Formula & Case & Functional & Remark & Ionisation energy [eV] \\
\hline
In$_3$Se$_2$S & two-dimensional crystal & DFT (r2SCAN) & - & 6.33 \\
GaTe (gallium(II) telluride) & two-dimensional crystal, +1% uniaxial strain in its plane, at right angles to a shortest lattice vector & HSE06@PBE & - & 5.31 \\
GeSb$_2$Se$_2$Te$_2$ & two-dimensional crystal, -1.5% uniaxial strain along a shortest lattice vector & r²SCAN+SOC & doubtful & 5.94 \\
Sn$_2$SbPCl$_2$ & two-dimensional crystal & DFT (r2SCAN) & doubtful & 5.39 \\